- clean Rh(111), Cl atom (in Cl4Nb; bonded to Nb) of reacted NbCl5 (split into Cl4Nb (on Rh) and Cl (on Rh)), adsorbate coverage of 1.01 per nm²: r²SCAN ΔSCF on r²SCAN+rVV10 geometries (remark: its lab check passed, but had no case like this; other products may be lower) EB(Cl 2p3/2) (EF = 0, calibrated to one experimental line) 198.01 eV
- hydroxyl-terminated β-Ga2O3(010), 5.8 terminal OH and 5.8 bridging OH per nm², reaction O-H* + TiCl4 → O-TiCl3* + HCl (first ligand exchange), 1.37 nm² slab cell: r²SCAN+rVV10 (remark: other bonds change too) product-state bond length of the newly formed Ti–O bond 2.04 Å
- BBr3⁻ + CO⁺ ion-pair channel of gas-phase BBr3(CO) under electron impact: r²SCAN-D4//ωB97X-D3(BJ) (remark: not checked against measurements) thermochemical threshold at 0 K 13.06 eV
- wurtzite Al0.75Sc0.25N:Zn (12.5% of cation sites) with compensating N vacancies (4.17% of N sites), unstressed, disorder represented by a single Al30Sc12Zn6N46 quasirandom cell: r²SCAN+rVV10 (remark: this method missed its lab check) thickness coupling coefficient kt² 18.3 %
- a-SiO2 slab with 4.1 surface OH per nm², reaction Mo(CO)6 → Mo(CO)5* + CO at a full inhibitor layer of butyltrihydroxysilane (bound by Si(nBu)(OH)3 + H* → SiC4H11O2* + H2O; 2.8 per nm²), 10 Pa gas pressure, 1.45 nm² cell: transition-state theory on HSE06-D3(BJ)//r²SCAN+rVV10 (remark: not checked against measurements; from a constrained structure, not a true saddle; one patch of a glass that a learned potential made; the slab has a lower form; with estimated vibrations) log10 of the net rate per site in s⁻¹ at 150 °C, for this reaction in the absence of competing ones -17.0, log10 of the net rate per site in s⁻¹ at 250 °C, for this reaction in the absence of competing ones -13.5, log10 of the net rate per site in s⁻¹ at 350 °C, for this reaction in the absence of competing ones -11.1
- a-Al2O3 (7.2 F/nm²), etch step HCl(g) → Cl (on 1 Al) + H (on 1 O) (HCl splitting its H-Cl bond, starting over Al and O), periodic slab with a lateral area of 1.11 nm²: transition-state theory on rev-vdW-DF2//r²SCAN+rVV10 (remark: not checked against measurements; a lower path may exist; a surface atom is also pulled from its site; one patch of a glass that a learned potential made; the surface is metastable, as it has a lower form) log10 of the elementary-step rate per free surface site in s⁻¹ from the gas at p = 1 Torr and T = 250 °C 4.9, log10 of the elementary-step rate per free surface site in s⁻¹ from the gas at p = 1 Torr and T = 600 °C 4.1, log10(k/s⁻¹) for barrier crossing from the adsorbed state at 25 °C 6.8, log10(k/s⁻¹) for barrier crossing from the adsorbed state at 250 °C 9.5, log10(k/s⁻¹) for barrier crossing from the adsorbed state at 600 °C 10.9
- SiH2Cl2 adsorbed on Si-terminated PtSi(011) (axes b < a < c): detailed balance with unit sticking on optB88-vdW//rev-vdW-DF2 (remark: the same calculation in rev-vdW-DF2 missed its lab check on binding energies) base-10 logarithm of the desorption rate constant in s⁻¹ at 200 °C 11.3, base-10 logarithm of the desorption rate constant in s⁻¹ at 300 °C 12.0, base-10 logarithm of the desorption rate constant in s⁻¹ at 400 °C 12.4
- gaseous Zr(OH)2: r²SCAN-D4//PBE0-D3(BJ) (remark: a ground state's spin is unsure) E(S = 1) − E(S = 0) -7.6 kJ/mol
- amorphous In-Ga-O with In:Ga = 2:1, In atom (with a share of the trapped electrons; neighbours O at 2.17, 2.18 and 2.19 Å; nearest metal In at 2.90 Å; 3.46 Å from the defect) at interstitial H (charge -1; as a hydroxyl; nearest metals Ga at 2.4 Å, In at 2.6 Å, In at 2.6 Å, Ga at 2.8 Å and In at 2.9 Å): r2SCAN (remark: a learned potential made the glass; metals trap two of the electrons, and in HSE06 such forms are almost never as stable as charge +1) gain ΔNs in sphere-integrated s-state occupation, referenced to the same atom in the defect-free system 0.25
- a-Ta2O5 slab with 4.7 surface OH per nm², reaction O-H* + MoO2Br2 → O-MoO2Br* + HBr, lateral cell area: 1.27 nm²: ωB97M-V//r²SCAN+rVV10 (remark: r2SCAN+rVV10 missed its lab check on barriers; a lower path may exist; includes a surface proton's move; one patch of a glass that a learned potential made; the slab has a lower form) Ea from the adsorbed state 0.57 eV
- Sn⁺ + Br + 2e⁻ channel of gas-phase SnBr electron ionization: PBE0-D3(BJ)//ωB97X-D3(BJ) (remark: not checked against measurements) thermochemical threshold at 0 K 10.56 eV
- adsorbate-free Si(001)-(2×1), reaction Ge2H6(g) → Ge2H5* + H* (dissociative adsorption) at neighbouring atoms of two dimers in one row (bare Ge and bare Ge), 2.36 nm² slab cell: r²SCAN+rVV10 (remark: not checked against measurements) adsorption energy before reaction (negative if bound) -0.66 eV, ΔE_rxn from the separated reactants to the product -1.86 eV, E(product, best site found) − E(separated reactants) -2.02 eV